Simulation summary

LaFe4Sb12 in Im-3 was studied in DFT-r2SCAN, where its volume equals 22.7 Å³ per atom.